4H-SiC (P63mc) with Pb on 2.78% of the Si sites (1.3×10²¹ cm⁻³), periodic array of neutral dopants, site beside 4 C (hexagonal), at the undoped r2SCAN lattice, site symmetry 3m, no spin-orbit coupling
functional: HSE06 on r²SCAN geometries
remark: not checked against measurements; another form is close in energy, and other methods may prefer it
mean energy of the Pb s level in the conduction band (above the valence band edge): 5.38 eV
bottom of the Pb s level in the conduction band (above the valence band edge): 5.38 eV
top of the Pb s level in the conduction band (above the valence band edge): 5.38 eV
filling of the Pb s level in the conduction band: 0.0 %
share on Pb of the Pb s level in the conduction band: 27 %